Crystal & Space group & Theory & Result \\
\hline
Pb$_3$ZrTi$_2$O$_9$ (lead zirconium titanium oxide) & P4mm & GGA-PBE & a-axis length 3.924 angstrom; cell parameter along the c axis 13.99 angstrom; mass density 7.341 g/cm^3; mean nearest-neighbour distance 2.038 angstrom; minimum first-shell distance around Zr 1.934 angstrom; maximum distance from Zr to its first-shell neighbors 2.073 angstrom \\
In4SiO8 & C2/m & GGA-PBEsol & heat of formation -1.77 eV/atom \\